Simulation summary

HfO2 (Pca21)
functional: DFT (PBEsol)
CBM effective mass: 1.82 m0

InGaO3 (Cm), uniaxial [010] strain of +1%
functional: DFT (PBEsol)
CBM effective mass: 0.18 m0

O3-NaScO2 (R-3m)
functional: GW (G0W0 from PBEsol)
computed direct band gap: 6.963 eV

RuNiGe2 (P21)
functional: DFT (PBEsol)
formation enthalpy: -0.3 eV atom⁻¹

Cd2BiCl (P-6m2)
functional: RPBE
density of states within about 0.2 eV of the Fermi energy: 0.292 states/eV per atom
⟨v_F⟩: 4.600 10⁵ m/s

In3Ga4P7 (R3m), -4.5% equibiaxial strain in (0001)
functional: DFT-LDA
computed electronic band gap: 0.5 eV

FeNi2O4 (Fd-3m), -2.25% equibiaxial strain in (001)
functional: MS2
remark: doubtful
density of states within about 0.4 eV of the Fermi energy: 0.708 states/eV per atom

Hg3SO6 (P3121), -1.2% equibiaxial strain in (0001)
functional: r2SCAN+D3(BJ)
CBM effective mass: 0.37 m0

NaHMn2O5 (Cm)
functional: HSEsol
remark: not the ground state
computed electronic band gap: 0.0 eV

BaAl2TiO6 (R32)
functional: DFT (PBE)
reciprocal of the direction-averaged inverse hole effective mass: 1.036 m0

Rb2PtH6 (Fm-3m), fixed Cs2PtH6 cell
functional: GW (G0W0 from PBE)
computed direct band gap: 6.607 eV

Pb2ScNbO6 (P4/mmm)
functional: SevenNet-0 (machine-learned potential)
average volume per atom: 14 Å^3/atom

Ge3SiO8 (R-3), -1% biaxial strain in the (10-10) plane
functional: HSE06@PBE
computed electronic band gap: 3.7 eV

ScGaN2 (R3m), P = 1.5 GPa
functional: DFT-LDA
computed electronic band gap: 2.3 eV

PbHgS2 (R-3m), P = 8 GPa
functional: PET-OMAD-S (machine-learned potential)
remark: without LO-TO splitting
maximum zone-center phonon frequency (no LO-TO splitting): 261 cm-1

AgCuPdAl (F-43m)
functional: PET-MAD-S 1.6 (machine-learned potential)
bulk modulus: 132 GPa